Crystal & Symmetry & Case & Method & Remark & Result \\
\hline
rhombohedral AgBiSe2 & R-3m & Bi on Se's site, in the growth that favours it most & r²SCAN with HSE06 band edges & - & formation energy E_f of the defect with charge 0 for a Fermi level at the top of the valence band 1.93 eV; formation energy E_f of the defect with charge -1 for a Fermi level at the top of the valence band 1.93 eV \\
YCrS₃ & Pnma & (121) facet, top layer S (out of 3 S), then 2 S (out of 3 S) and S & r2SCAN & - & surface relaxation Δz of the outer S atoms (relative to the slab center, outward positive) -0.06 Å \\
Ba₂ScSbO₆ & Fm3̄m & vacant barium site, in the growth regime where the defect forms most readily & r²SCAN with HSE06 band edges & further charges may be stable & defect formation enthalpy with the Fermi energy at midgap 0.31 eV \\
Ca₄(CN₂)N₂ & Pnma & lithium at the calcium position, Wyckoff 4c, x = 0.11, y = 0.25, z = 0.17 & HSE06 & further charges may be stable & transition level ε(−1/+3) measured from the VBM 0.64 eV; transition level ε(−1/+3) measured down from the CBM 2.14 eV \\
SrMnCuGe₂ & I4̄m2 & (001) facet, top layer a half-occupied layer of Sr, then Ge & r2SCAN & - & surface relaxation Δz of the outer Sr atoms (relative to the slab center, outward positive) -0.30 Å \\
Cu2O & Pn-3m & Na on Cu's site next to interstitial H & HSE06 & Na_Cu–H_i(-1) is lower with its parts further apart; the host may rearrange around H_i(-1) & binding energy Eb for Na_Cu⁰ + Hᵢ⁻¹ ⇌ (Na_Cu–Hᵢ)⁻¹ (isolated defects minus complex) 0.15 eV \\
LaPdAuGe₂ & P4/nmm & (100) facet, top layer LaPdAuGe₂, then LaPdAuGe₂ & r2SCAN & - & E_surf 1.11 J/m2 \\
EuAuAs & P6₃/mmc & (101̄2) facet, top layer AuAs, then 2 Eu & r2SCAN & - & mean in-plane tensile surface stress 0.6 N/m \\
B2 CoGa & Pm-3m & dilute W solute & r2SCAN & it replaces Ga & enthalpy of solution at saturation 0.22 eV; ΔV 5.6 Å³ per solute atom \\
Mg₂GeO₄ & Pnma & electron self-trapping & r2SCAN & no self-trapped carrier was found & self-trapping energy EST 0.00 eV \\
Mg6Si2N & Fm-3m & (110) surface, ending in half a plane of Mg over Mg2Si2N & r2SCAN & - & E_surf 1.00 J/m2 \\
zircon-type ScPO4 & I41/amd & Cl on O's site & HSE06 & - & transition level ε(−1/+1) measured from the VBM 4.47 eV; transition level ε(−1/+1) measured down from the CBM 2.23 eV \\